compound, system, theory, remark, result
amorphous Al2O3 with 7.2 OH/nm², "reaction MoO2Br2 → MoO2Br* + Br* at a full inhibitor layer of acetylacetone (enol) (bound by Hacac + OH* → C5H7O2* + H2O; 3.6 per nm²), less one molecule per cell,, surface cell area 1.11 nm²", r2SCAN+rVV10, "not checked against measurements; from a constrained structure, not a true saddle; one patch of a glass that a learned potential made; the slab has a lower form", "transition-state energy relative to the separated reactants 0.02 eV; ΔE‡ (from the adsorbed state) 1.12 eV; shift of the transition-state energy by the inhibitor, inhibited less uninhibited surface, each at its best site 0.49 eV"
gaseous CuCl(C2Me2), name: (2-butyne)chlorocopper, PBE0-D3(BJ)//ωB97X-D3(BJ), not checked against measurements, adiabatic electron affinity 0.56 eV; negative-ion vertical detachment energy 2.38 eV
silicon (100) surface in the 2×1 reconstruction with one hydrogen atom bonded to each dimer atom, "surface Si atom (bonded to H and 2 Si, and to Cl of the adsorbate; level with the adsorbate-free surface's top heavy atom; one of 2 alike) beside reacted Cl2 (split into 2 × Cl (on Si)), surface concentration Γ = 0.85 nm⁻²", r2SCAN ΔSCF on r2SCAN+rVV10 geometries, other products may be lower, Si 2p3/2 XPS peak position on a binding-energy scale zeroed at the adsorbate-free surface's vacuum level and calibrated with one measured line 104.94 eV; ΔE_B(Si 2p3/2) relative to the substrate line 1.09 eV; Si 2p3/2 initial-state shift vs. the substrate line 0.57 eV; final-state contribution to the Si 2p3/2 core-level shift relative to the substrate peak 0.52 eV
"perovskite CaTiO3:Y,Ta (1 Y_Ti + 1 Ta_Ti per 8 f.u.)", "stress-free P1 cell, most stable ordering found, pseudocubic frame with a ≤ b ≤ c, single-domain state at 0 K, strain held fixed", GGA-PBEsol, "the same calculation in r2SCAN+rVV10 missed its lab check; the cell is polar, so this may be a frozen ferroelectric's response; r2SCAN+rVV10 overestimates undoped CaTiO3's permittivity", "relative permittivity ε_r in the a direction from the D–E chord between ±1 MV/cm 145; a-axis polarisation induced by a field of 1 MV/cm in the less polarisable sense 12.25 μC/cm2; energy storage density at 1 MV/cm along the a axis, in the stiffer sense 5.86 J/cm³; change in a-axis polarization from 0 to 1 MV/cm for the field polarity with the larger response 13.25 μC/cm2; energy storage density at 1 MV/cm along the a axis, in the softer sense 4.44 J/cm³"
isolated neutral He–Bi atom pair, "b = 0 trajectory on the lowest electronic state found, as a function of relative translational energy", scalar-relativistic PBE0, not checked against measurements, turning-point distance for a collision energy of 300 eV 0.4999 Å; turning-point distance for a collision energy of 1000 eV 0.3156 Å; turning-point distance for a collision energy of 3000 eV 0.1904 Å
Be-doped tetragonal (P42/nmc) HfO2 with Be on 9.38% of cation sites and compensating vacancies on 4.69% of O sites, "0 GPa, Hf29Be3O61 quasirandom supercell, single configuration", GGA-PBEsol, "the same calculation in r2SCAN+rVV10 missed its lab check; the tetragonal cell is distorted, and is tetragonal only on average", direction-averaged clamped-strain static permittivity 27.1; lowest principal static κ at fixed strain 20.4; middle principal static relative permittivity at fixed strain 24.9; maximum principal value of the clamped static dielectric tensor (constant strain) 36.0
an antiparallel bilayer of SnS2 sliding from AbC AcB to AbC BaC stacking, "under a vertical pressure of 4 GPa, sites lettered from the bottom, anions in capitals", DFT-LDA, not checked against measurements, formation energy of a shear domain wall within the FK model 1.387 eV/nm; Frenkel-Kontorova tensile soliton energy 2.250 eV/nm; Frenkel–Kontorova width of a tensile-type domain wall 3.08 nm
ferroelectric lithium niobate, Cu interstitial (Cu(i)), DD-RSH-CAM, the guest may have taken a host atom's site, "nearest-neighbour Cu–O distance, charge state +4 1.93 Å; nearest-neighbour Cu–O distance, charge state +3 1.97 Å; nearest-neighbour Cu–O distance, charge state +2 1.99 Å; nearest-neighbour Cu–O distance, charge state +1 2.04 Å; nearest-neighbour Cu–O distance, charge state 0 2.04 Å"
amorphous 2:1:2 indium-gallium-zinc oxide, "O atom (neighbours Zn at 2.05 Å (which has 4 O), Zn at 2.06 Å (4 O), In at 2.13 Å (5 O), In at 2.38 Å (5 O); 2.29 Å from the defect) at an O vacancy holding one H (charge +1; as H on metal; the missing O was bonded to 3 In and 1 Ga; nearest metals Ga at 1.8 Å, In at 2.4 Å, In at 2.5 Å, In at 2.5 Å and Ga at 3.6 Å)", HSE06 on r2SCAN geometries, such values missed their lab check; a learned potential made the glass, ¹⁷O quadrupole coupling C_Q (eQV_zz/h) -2.89 MHz; electric-field-gradient (EFG) asymmetry η 0.62
oxygen-doped wurtzite AlN (12.5% of the anion sites) with 4.17% compensating cation vacancies, "Al46N42O6 supercell, cell shape and volume relaxed to zero stress", HSE, -, "static dielectric constant perpendicular to c at fixed strain 7.32; static dielectric constant parallel to c at constant strain, ε_∥^S 9.84"
gaseous BCl3(OH2), name: aquatrichloroboron, ωB97M-V without VV10//ωB97X-D3(BJ), not checked against measurements, "α_iso (static, electronic) 9.68 Å³"
reaction 3 Ir(acac)3(g) + 5 SiH3CH3(g) → Ir3Si5(s) + 9 CH3CHCH2(g) + 9 CH2CO(g) + 1/4 C2H4(g) + 9/2 CO2(g) + 10 H2(g), acac: acetylacetonate, optB88-vdW//rev-vdW-DF2, "this method missed its lab check, putting depositions too far uphill", "electronic reaction energy ΔE_r 11.81 eV; reaction free energy ΔG(T = 200 °C, p_i = 1 bar for each gas) -8.60 eV; reaction free energy ΔG(T = 300 °C, p_i = 1 bar for each gas) -12.35 eV; reaction free energy ΔG(T = 400 °C, p_i = 1 bar for each gas) -16.09 eV"
the gas-phase dissociative electron attachment e⁻ + WOCl → WCl + O⁻, -, r2SCAN-D4//ωB97X-D3(BJ), not checked against measurements, thermochemical threshold at 0 K 6.17 eV
amorphous oxide of Ga and Zn in the atomic ratio 1:1, "H atom (of a hydroxyl; nearest O at 1.035 and 1.46 Å; its O has Ga at 1.83 Å (which has 4 O), Zn at 2.00 Å (4 O)) at interstitial H (charge +1; as a hydroxyl; nearest metals Ga at 2.3 Å, Zn at 2.3 Å, Ga at 2.4 Å, Ga at 2.6 Å and Zn at 2.8 Å)", LAK on r2SCAN geometries, "such values missed their lab check, which had only other elements; a learned potential made the glass", ²H quadrupolar coupling constant (C_Q) 0.116 MHz; electric-field-gradient (EFG) asymmetry η 0.10
the reaction Pt(CH3)2* + O* → Pt(CH2)(CH3)* + OH* on Pt(111), -, r2SCAN+rVV10//rev-vdW-DF2, this method puts whole depositions too far uphill, reaction energy at infinite separation of the adsorbed species -0.36 eV
otherwise hydrogen-terminated 4H-SiC(0001) surface with steps one bilayer high, "reaction H(g) + SiH2Cl* → SiH2* + HCl(g) (abstraction by a radical) at a surface C atom at a step's edge, neighbouring C capped by H, 2.62 nm² simulation cell", rev-vdW-DF2//r2SCAN+rVV10, not checked against measurements; other bonds change too, "overall reaction energy, from separated reactants to separated products -0.34 eV"